Computed values

## IrNi5Ge2 (space group Pbam), 193Ir nuclear gamma resonance (NGR) spectrum
DFT-r2SCAN results
ΔE_Q(Ir): -3.84 mm/s
V_zz(Ir): -24.5 ×10²¹ V/m²
EFG asymmetry parameter η at the Ir site: 0.31

## Bi4Te3Se3 (space group R3m), electrons
r2SCAN + SOC results
remark: The undoped crystal's own electrons and holes change the coefficient by 10 μV/K or more up to 10¹⁹ per cm³ at 300 K, up to 10¹⁹ at 600 K and up to 10²⁰ at 900 K, and the second set's often at heavier doping and lower temperature too. Those values, of which some even have their sign reversed, hang on the gap, and on giving electrons and holes the same relaxation time. r2SCAN usually makes a gap too narrow. HSE06 gives these bands a gap of 0.17 eV
S at carrier concentration 1e+18 cm⁻³ and T = 900 K: -5 uV/K
S at carrier concentration 1e+19 cm⁻³ and T = 900 K: -28 uV/K

## AlBa2Ge (space group P21/m)
DFT-r2SCAN results
plasma frequency ω_p: 0.31 eV
Fermi-surface rms average of v_F: 1.70 ×10⁵ m/s
λ × ρ_0: 956 ×10⁻¹⁶ Ω m²
lowest free-carrier plasma energy: 0.23 eV
highest plasma frequency ω_p in any direction: 0.40 eV
resistivity scaling figure of merit ρλ for the best axis: 646 ×10⁻¹⁶ Ω m²

## CuBaAs2 (space group Fmm2)
DFT-r2SCAN results
luminous transmittance T_lum for a 10 nm thin film: 51 %

## Co4Fe3Ge2 (space group P-3m1)
DFT-r2SCAN results
CIE 1976 a,b chroma: 5

## W2NiIr (space group Pmmm)
DFT-r2SCAN results
EFG asymmetry parameter η at the W site: 0.50

## TaTbO4 (space group C2/c), zirconium-for-terbium substitution (Zr_Tb)
DFT-HSE06 results
remark: 4f levels left out
(0/-1) CTL below the CBM: 0.44 eV

## Ir2FeCr (space group P4/mmm), 193Ir nuclear gamma resonance (NGR) spectrum
DFT-r2SCAN results
ΔE_Q(Ir): 1.54 mm/s
V_zz(Ir): 9.98 ×10²¹ V/m²
EFG asymmetry parameter η at the Ir site: 0.00

## Bi3Ba10Sb3 (space group P-62m)
r2SCAN+rVV10 results
hull distance: 0.0 meV per atom
energy of cohesion: 3.60 eV per atom
mass density: 5.67 g/cm³
formation energy E_f calculated with spin–orbit coupling (SOC): -1.202 eV per atom

## PdRb3O2 (space group Pnnm)
r2SCAN+rVV10 results
mean Bader basin volume V_Bader of Rb: 26.9 Å3
mean Bader basin volume V_Bader of Pd: 31.6 Å3
mean Bader basin volume V_Bader of O: 17.2 Å3

## Pt2Rh3Mo4 (space group C2/m)
DFT-r2SCAN results
V_zz(Pt): 1.67 ×10²¹ V/m²
EFG asymmetry parameter η at the Pt site: 1

## Sn2MnSr2O8 (space group C2/m)
r2SCAN + SOC results
manganese orbital moment m_orb for the [0.89 0.03 1] spin direction: -0.014 Bohr magnetons

## VSrAsO6 (space group P-31c)
r2SCAN + SOC results
remark: The holes are so heavy that they may hop rather than move in bands, which the calculation assumes
S_a (undoped, 900 K): -888 uV/K

## BiYOS2 (space group P4/nmm)
r2SCAN shifted to the HSE06 gap + SOC results
direct optical absorption onset E_onset at 10 μm⁻¹: 1.34 eV
direct absorption coefficient at 589 nm: 47 per μm

## VHfF6 (space group C2/m)
r2SCAN + SOC results
vanadium orbital moment m_orb for the [1 0.10 0.93] spin direction: -0.033 Bohr magnetons
vanadium orbital moment m_orb for the [0.07 −0.75 1] spin direction: -0.033 Bohr magnetons

## IrRhRuNi (space group R3m)
r2SCAN + SOC results
ruthenium orbital moment m_orb for S ∥ c: 0.006 Bohr magnetons
rhodium orbital moment m_orb for S ∥ c: 0.010 Bohr magnetons
iridium orbital moment m_orb for S ∥ c: 0.002 Bohr magnetons
local orbital moment on Ni for spin quantisation along the a axis: 0.034 Bohr magnetons

## Pt2RhGe3 (space group R-3c)
DFT-r2SCAN results
V_zz(Pt): -20.4 ×10²¹ V/m²
EFG asymmetry parameter η at the Pt site: 0.00

## LaIrSiP (space group P4/nmm)
DFT-r2SCAN results
V_zz(Ir): 0.66 ×10²¹ V/m²
EFG asymmetry parameter η at the Ir site: 0.00

## Pt4CoSc5 (space group P4/mmm)
r2SCAN + SOC results
orbital moment μ_L of Co with magnetisation parallel to [110]: 0.055 Bohr magnetons

## In3IrSr (space group Imma)
DFT-r2SCAN results
V_zz(Ir): -2.69 ×10²¹ V/m²
EFG asymmetry parameter η at the Ir site: 0.24
abs(C_Q) for Ir: 53.0 MHz
highest nuclear quadrupole resonance frequency of iridium: 26.8 MHz

## AlN (space group F-43m), O on N's site, in the growth that favours it most
r2SCAN with HSE06 band edges results
midgap formation energy: -0.59 eV

## Ga2BaSi2O8 (space group C2/c), oxygen vacancy defect (Vac_O), 8f site at (0.25, 0.12, 0.0)
DD-RSH-CAM results
remark: further charges may be stable
(+2/0) CTL above the VBM: 5.01 eV
(+2/0) CTL below the CBM: 3.59 eV

## MnMo7 (space group R-3m)
r2SCAN + SOC results
manganese orbital moment m_orb for S ∥ c: 0.031 Bohr magnetons
local orbital moment on Mn for spin quantisation along the a axis: 0.019 Bohr magnetons

## Cs6I2Br3 (space group C2/m)
r2SCAN+rVV10 results
E_form: -1.72 eV per atom